Simulation summary

Task: estimate the PBEsol result for Sr₄PtO₆ [R3̄c] (uniaxially strained by +2% along [11̄00], zero transverse strain) (remark: doubtful).
Answer: harmonic average of the effective mass of holes over crystal directions 1.455 m_e

Task: estimate the PBE result for SmTiO₂S [P4/mmm].
Answer: electronic DOS in a window of about ±0.2 eV centered on the Fermi energy 1.603 states/eV per atom, spin polarization P close to the Fermi level 88.52 % and highest spin moment of any atom 5.435 μB